First-principles data

## Si(100)-p(2×2) (clean, buckled dimers), surface Si atom (bonded to 3 Si, and to Cl of the adsorbate; 0.3 Å below the adsorbate-free surface's top heavy atom) beside reacted SiMeCl3 (split into CH3Cl2Si (on Si) and Cl (on Si)), areal coverage of 0.85 per square nanometer
PBEsol ΔSCF on r²SCAN+rVV10 geometries results
remark: its lab check passed, but had no case like this; other products may be lower
silicon 2p3/2 ionisation energy referred to the adsorbate-free surface's vacuum level after calibration against a single measured line: 105.13 eV
ΔBE(Si 2p3/2) vs. the substrate peak: 0.79 eV

## dehydrated amorphous SiO$_{2}$ with strained, exposed Si sites and 1.4 free OH/nm², surface Si atom (bonded to 4 O, and to C of the adsorbate; 1.5 Å below the adsorbate-free surface's top heavy atom) beside intact adsorbed pyrrole, areal coverage of 0.69 per square nanometer
PBEsol ΔSCF on r²SCAN+rVV10 geometries results
remark: its lab check passed, but had no case like this; one small patch, and a learned potential made the glass; the surface is metastable, as it has a lower form
silicon 2p3/2 ionisation energy referred to the adsorbate-free surface's vacuum level after calibration against a single measured line: 108.66 eV
ΔBE(Si 2p3/2) vs. the substrate peak: 0.09 eV